{"formula": "Ba2V3O9", "sg": "P21", "case": "Br substituting for V (site 2 of 3), 1 in 6", "xc": "DFT-PBEsol", "net spin moment of the cell [μB]": 2, "largest spin moment on one atom [μB]": 0.863}
{"formula": "Au2 Bi1 Mg1(110) surface", "sg": "P4/mmm", "case": "12.1 Å thick film", "xc": "BEEF-vdW", "work function [eV]": 4.38}
{"formula": "Mo1 Nb1 W1", "case": "film, in (110) orientation,, film thickness ca. 8 Å, Miller–Bravais indices {10-10} in the hexagonal parent, Ta substitution at the outermost W positions", "xc": "MS-PBEl", "density of states within about 0.2 eV of the Fermi level [states/eV per atom]": 0.926}
{"formula": "Ca1 Mn1 P2 Ru1", "sg": "F222", "xc": "DFT-PBEsol", "density of states within about 0.4 eV of the Fermi level [states/eV per atom]": 0.672, "spin polarisation near the Fermi level [%]": -30.63, "largest spin moment on one atom [μB]": 0.803}